We ran r2SCAN on HSE06 geometries on the Ga–Mn complex (Ga_Si–Mn_i) in diamond cubic Si (Fd-3m) (charge +1, spin 5/2, about C3v symmetry, nucleus: Mn with 1 Ga at 2.47 Å and 9 Si at 2.52 to 2.82 Å, part of the defect and with the most spin) and found that its Voronoi atomic spin population ρ is 3.941 electrons.

When an O atom (neighbours Ga at 1.81 Å (which has 4 O), Ga at 1.87 Å (6 O), Ga at 1.93 Å (5 O)) in amorphous In-Ga-O with In:Ga = 1:2 (defect-free, melt-quenched sample 2, broadened by 1 eV, energy scale aligned to the experimental peak of ZnO) is calculated with r2SCAN with a full core hole (remark: such values missed their lab check; a learned potential made the glass), the oxygen K-edge photoabsorption onset (defined by σ reaching 0.25 Mb) is 533.09 eV, the O K-edge absorption centroid position in the 528–548 eV window is 539.22 eV, the position of the 1st of 2 absorption peaks at the O K edge is 535.4 eV and the energy of the 2nd of 2 peaks in the O K-edge XANES is 543.5 eV.

We ran r2SCAN with semicore states on an O atom (bonded to 2 In and 2 Zn at 1.97 to 2.29 Å) in amorphous 1:1:2 indium-gallium-zinc oxide (melt-quench model no. 8, without defects) (remark: such values missed their lab check; a learned potential made the glass; the sign means little, as η is near 1) and found that its NQCC C_Q for ¹⁷O is 1.51 MHz.

We ran r2SCAN on HSE06 geometries on the C–Ga complex (C_O–Ga_Zr) in monoclinic ZrO2 (charge 0, spin 1/2, on the O site with 3 Zr at a mean 2.09 Å, about C1 symmetry, nucleus: Zr with 7 O at 2.04 to 2.35 Å, 3.32 Å from the atom with the most spin) (remark: this charge is never the stable one) and found that its quadrupole interaction constant eQV_zz/h for zirconium-91 is 33.3 MHz and its Voronoi atomic spin population ρ is 0.013 electrons.

When an O atom (neighbours In at 2.06 Å (which has 6 O), In at 2.07 Å (5 O), In at 2.14 Å (5 O)) in amorphous 3:1:1 indium-gallium-zinc oxide (defect-free, melt-quenched sample 6, broadened by 1 eV, energy scale aligned to the experimental peak of ZnO) is calculated with LAK with a full core hole on r2SCAN geometries (remark: such values missed their lab check; a learned potential made the glass), the oxygen K-edge photoabsorption onset (defined by σ reaching 0.25 Mb) is 531.20 eV, the O K-edge absorption centroid position in the 528–548 eV window is 538.57 eV, the position of the 1st of 3 absorption peaks at the O K edge is 532.7 eV, the energy of the 2nd of 3 peaks in the O K-edge XANES is 537.9 eV and the E_peak (O K-edge absorption, peak 3 of 3) is 541.7 eV.

When site-exchange disorder in Ni3Al (Pm-3m) (chemical long-range order 0.90 (1 ordered, 0 random), spin-polarized from a ferromagnetic start) is calculated with r2SCAN on PBEsol geometries (remark: any ferromagnetism of this host is weak, and may not be real; this functional tends to overestimate metals' moments), the density of states at the Fermi level is 0.64 states/(eV atom) and the per-atom energy increase over the pristine crystal is 0.023 eV/atom.

We ran RPBE on a 2-atom Sn cluster on bare RuAl(110) (lowest form found, unreacted with the surface) (remark: the same calculation in r2SCAN+rVV10 missed its lab check) and found that its island binding energy per atom with respect to well-separated adatoms (> 0 if bound) is -0.06 eV, its dissociation energy for loss of one atom as an isolated adatom is -0.11 eV and its average binding energy per atom of the supported cluster, free-atom reference (positive = bound) is 3.76 eV.

When Fe_5 cluster on the clean MgO(100) surface (most stable configuration found, no reaction with the surface) is calculated with r2SCAN+rVV10 (remark: this method missed its lab check), the island binding energy per atom with respect to well-separated adatoms (> 0 if bound) is 1.11 eV, the energy per atom above the bulk-metal reference is 2.07 eV, the average binding energy per atom of the supported cluster, free-atom reference (positive = bound) is 2.82 eV and the E_frag (3 + 2 atoms, fragments adsorbed) is 3.43 eV.

When Al-site Hf (Hf_Al) in ordered AlSb0.125As0.875 (F-43m) (ordered-alloy host, Wyckoff position 16e, coordinated by 4 As atoms (mean bond length 2.48 Å)) is calculated with r2SCAN, the unpaired electron count at charge +1 is 0.0 and the unpaired electron count at charge 0 is 1.

We ran RPBE on vacancy-assisted diffusion of substitutional Sn on Zr sites in rock-salt ZrN (Fm-3m) (path: the lowest for long-range travel) (remark: a rival form or path lies close; not checked against measurements) and found that its lowest principal value of the elastic dipole difference, saddle point minus orientation-averaged ground state (positive = expansive) is 8.8 eV, its middle eigenvalue of ΔP = P_saddle − ⟨P_ground state⟩, with ⟨ ⟩ the average over orientations (positive for lattice expansion) is 13.5 eV and its maximum eigenvalue of the elastic dipole difference P_saddle − ⟨Pgs⟩, with ⟨ ⟩ the average over orientations (positive = expansive) is 27.0 eV.

When the aqueous cleavage of the Ge-O bond of Ge(OH)3-OGe(OH)3 (a cluster model of GeO2) by H3PO4 (2 further explicit waters, etchant at 1 mol/L, associative path) is calculated with r2SCAN-D4/SMD//B3LYP-D4 (remark: this method missed its lab check; the change with temperature is unreliable), the common logarithm of the transition-state theory (TST) rate per bond per second in 1 molar etchant at 80 °C is 8.2 and the common logarithm of the transition-state theory (TST) rate per bond per second in 1 molar etchant at 160 °C is 7.0.

When an O atom (bonded to 3 Ga; 1.85 Å from the defect) at an O vacancy (charge +2; the missing O was bonded to 3 Ga; nearest metals Ga at 1.8 Å, Ga at 1.9 Å, Ga at 2.6 Å, Ga at 3.2 Å and Ga at 3.3 Å) in amorphous Ga-Zn-O with Ga:Zn = 5:1 is calculated with LAK on r2SCAN geometries (remark: such values missed their lab check; a learned potential made the glass; includes a lasting rearrangement of the glass), the NQCC C_Q for ¹⁷O is 5.10 MHz.

We ran r2SCAN+rVV10 on rev-vdW-DF2 geometries on an ordered monolayer of the carboxylic acid C13H23F3O2 (R-COOH → RCOO* + ½ H2, R = 12,12,12-trifluorododecyl) on clean Cu(100) (remark: not checked against measurements; a small difference, which magnifies errors) and found that its reaction energy ΔEr per molecule inserted into the monolayer (from 3.16 to 3.94 molecules/nm², negative if downhill) is -2.5 eV and its reaction energy ΔEr per molecule inserted into the monolayer (from 3.94 to 4.51 molecules/nm², negative if downhill) is -1.5 eV.

We ran r2SCAN+rVV10 on the band of the antisymmetric Ru-C stretch of CH bonded to two C and Ru (mixed with the skeletal bend at CH bonded to two C and Ru; 2 modes per cell) at the reacting site after the step RuCp2 → Ru(C5H5)* + C5H5* on clean Al(111) (1.1 nm² surface cell) (remark: the product may have lower forms) and found that its ⟨d⟩ of the stretching bonds is 2.258 Å, its Cartesian spring constant between the bonded atoms along the internuclear axis is 4.2 eV/Å² and its weight of the assigned motion in the band is 67 %.

When dicobalt hexacarbonyl tert-butylacetylene adsorbed on bare In0.5Ga0.5As(110) (associative (non-dissociative) adsorption at 0.51 nm⁻²) is calculated with r2SCAN+rVV10 (remark: the alloy is an ordered stand-in), the E_def,surf is 0.01 eV, the molecular deformation energy on adsorption is 0.02 eV, the ΔE_int of the deformed adsorbate and slab is -0.88 eV and the change in nonlocal dispersion energy on adsorption is -0.54 eV.

We ran HISS on missing oxygen atom in amorphous In-Zn oxide with an In-to-Zn atomic ratio of 5:1 (EF = E_CBM, μ = ½E(O2)) (remark: a learned potential made the glass; not checked against measurements) and found that its SD over samples of E_f,min + Em,LR, q = +2 is 0.23 eV.

When the reaction of adsorbed Hf(CH3)2 with adsorbed H to form adsorbed Hf(CH3) and CH4 on the Si-terminated (210) surface of HfSi (lattice constants b < c < a) is calculated with r2SCAN+rVV10//rev-vdW-DF2 (remark: this method puts whole depositions too far uphill), the ΔE_rxn (species adsorbed separately) is 0.56 eV.

We ran HSE06 ΔSCF on r2SCAN geometries on an O atom (neighbours Ga at 1.86 Å (which has 4 O), Ga at 1.87 Å (4 O), In at 2.17 Å (6 O)) in amorphous In-Ga oxide (In:Ga = 1:5) (defect-free, quenched sample 8) (remark: not checked against measurements; a learned potential made the glass) and found that its ΔEB(O 1s) with respect to the pristine-film O average is -0.36 eV.

When the reaction O-Ti(OiPr)3* + H2O → O-Ti(OH)(OiPr)2* + iPrOH (co-reactant's ligand exchange; following O-H* + Ti(OiPr)4 → O-Ti(OiPr)3* + iPrOH; the grafted Ti is bonded to two O and one OH of the surface) on OH-terminated amorphous Ta2O5 (4.7 OH/nm²) (1.27 nm² supercell) is calculated with ωB97M-V//r2SCAN+rVV10 (remark: not checked against measurements; one patch of a glass that a learned potential made), the adsorption energy before reaction (negative if bound) is -0.73 eV, the E(separated products) − E(separated reactants) is 1.14 eV, the reaction energy ΔE, separated reactants → separated products, at the most favorable site found is 0.15 eV, the energy of reaction from isolated reactants to adsorbed products, before any product desorbs is 0.25 eV and the energy cost of desorbing the gaseous product from the surface is 0.88 eV.

When Si-site Bi (Bi_Si) in Si2N2O (Cmc2_1) (charge 0, spin 1/2, about C1 symmetry, nucleus: Si with 1 O at 1.63 Å and 3 N at 1.72 to 1.73 Å, 1.63 Å from the atom with the most spin) is calculated with DD-PBE0 on HSE06 geometries, the Voronoi atomic spin population ρ is -0.004 electrons.

We ran r2SCAN+rVV10 on rescaled rev-vdW-DF2 geometries on Pd substituting for one Si atom at a depth of 1.5 Å in Si-terminated IrSi(011) (b < a < c setting) (remark: the same calculation in rev-vdW-DF2 missed its lab check on pure metals; a whole plane shifted sideways, so it may depend on the slab's size) and found that its Pd_Si defect formation energy with chemical potentials from solid Pd and solid Si is 2.89 eV.

We ran binary-encounter-Bethe (BEB) theory on G0W0 levels//ωB97X-D3(BJ) on gaseous AlCl(NHtBu) (name: (tert-butylamido)chloroaluminium) (remark: not checked against measurements) and found that its total electron ionization cross section at 10 eV is 0.368 Å², its total electron ionization cross section at 12 eV is 1.01 Å², its total electron ionization cross section at 15 eV is 3.36 Å², its total electron ionization cross section at 20 eV is 8.22 Å², its total electron ionization cross section at 30 eV is 14.9 Å² and its total electron ionization cross section at 50 eV is 19.9 Å².

We ran PBEsol ΔSCF on r2SCAN+rVV10 geometries on an O atom (in CHO2; bonded to C, and to 2 Hf of the surface) of reacted HCOOH (split into CHO2 (on Hf) and H (on N)) on amine-functionalized monoclinic HfO2(001) bearing 3.8 bridging NH2 and 3.8 bridging OH groups per square nanometer (coverage = 0.95/nm2) (remark: its lab check passed, but had no case like this; the surface is metastable, as it has a lower form; other products may be lower) and found that its O 1s core-level binding energy (CLBE, from the surface's pre-adsorption vacuum level, aligned to one measured peak) is 537.13 eV and its O 1s core-level shift with respect to the substrate line is 2.32 eV.

We ran r2SCAN on an extra Ni atom in amorphous Zr2Al2O7 (charge +1, Fermi level at mid-gap, mean over cells' lowest sites) (remark: not checked against measurements; a learned potential made the glass) and found that its solution energy with bulk nickel as the reference state is 1.04 eV and its solution energy relative to a free Ni atom is -3.55 eV.

When the reaction N-InMe2* + N2H4 → N-InMe(NHNH2)* + CH4 (co-reactant's ligand exchange; following N-H* + InMe3 → N-InMe2* + CH4; the grafted In is bonded to one N and two NH2 of the surface) on (0001) face of β-Si3N4 bearing 6.0 NH2 and 6.0 NH per 100 Å² (cell area 1.50 nm²) is calculated with HSE06-D3(BJ)//r2SCAN+rVV10 (remark: not checked against measurements), the net energy change from isolated reactants to isolated products is -0.44 eV, the ΔE_rxn (separated reactants → separated products, best site found) is -0.84 eV, the E(adsorbed products before desorption) − E(separated reactants) is -0.66 eV and the ΔE for desorption of the volatile product is 0.22 eV.

We ran r2SCAN+rVV10 on perovskite BaTiO3 with 1 Mg and 2 Nb both substituting for Ti per 8 formula units (lowest-energy arrangement identified, zero stress, space group Cm (No. 8)) (remark: not checked against measurements) and found that its CN_eff(Mg) is 6, its maximum displacement of magnesium atoms from their ideal sites is 0.03 Å, its mean niobium–ligand distance is 1.989 Å, its length of the shortest bond to any niobium atom is 1.934 Å, its CN_eff(Nb) is 5.8 and its maximum displacement of niobium atoms from their ideal sites is 0.09 Å.

When an In atom (bonded to 5 O; 2.87 Å from the defect) at interstitial H (charge +1; as a hydroxyl; nearest metals Zn at 2.4 Å, Zn at 2.6 Å, In at 2.7 Å, In at 2.9 Å and In at 2.9 Å) in amorphous In-Zn-O with In:Zn = 2:1 is calculated with r2SCAN (remark: such values missed their lab check, which had only other elements; a learned potential made the glass), the QCC C_Q for In-115 is -103 MHz and the η (EFG) is 0.14.

We ran HSE06 on an added F atom (bonded to 2 Zn at 2.07 to 2.10 Å and 1 In at 2.10 Å; 2.5 Å into the amorphous InGaZn4O7 from the interface) at an O vacancy with added 2 F (charge 0; 1.3 Å into the amorphous InGaZn4O7 from the interface) in a stack of a-HfO2/a-InGaZn4O7 stack (remark: one small model of the interface) and found that its ground-state IAO charge of F is -0.65 e.

We ran PBE0-D3(BJ)/SMD//B3LYP-D4 on the aqueous oxidation of the Ge-H bond of GeH(GeH3)2-H (a cluster model of germanium) by Br2 (3 further explicit waters, etchant at 1 mol/L, one-step oxidation) (remark: this method missed its lab check; rough, as its top isn't a saddle; ωB97M-V's barriers for Ge and SiGe are far above those from measured etch rates) and found that its Δ‡G at 25 °C (greatest increase from the reactants or any preceding local minimum) is 31.6 kJ mol⁻¹ and its common logarithm of the transition-state theory (TST) rate per bond per second in 1 molar etchant at 25 °C is 7.3.

We ran DD-r2SCAN on the Ca–Ti complex (Ca_Ga–Ti_Ga) in beta-Ga2O3 (C2/m) (lowest-energy structure taken separately for each charge) (remark: not checked against measurements) and found that its lowest principal elastic dipole moment at charge 0 (positive sign: defect expands the lattice) is 14.0 eV, its intermediate principal elastic dipole component, charge 0 (sign convention: positive = expansive) is 16.1 eV and its largest principal value of the elastic dipole tensor in charge state 0 (positive for lattice expansion) is 19.5 eV.

When a Zn atom (bonded to 4 O; 4.00 Å from the defect) at an O vacancy (charge 0; the missing O was bonded to 2 Ga and 1 Zn; nearest metals Ga at 1.5 Å, Ga at 1.6 Å, Zn at 2.3 Å, Zn at 3.3 Å and Ga at 3.6 Å) in amorphous Ga-Zn-O with Ga:Zn = 1:1 is calculated with r2SCAN (remark: such values missed their lab check; a learned potential made the glass), the QCC C_Q for Zn-67 is -22.1 MHz and the η (EFG) is 0.52.

When monoclinic (P21/c) Hf0.5Zr0.5O2 with Sc on 6.25% of the cation sites and W on 3.12% of the cation sites (stress-free, one quasi-random Zr15Hf14Sc2WO64 cell) is calculated with r2SCAN (remark: not checked against measurements), the energy referenced to the polar Pca21 structure is -53.5 meV per formula unit.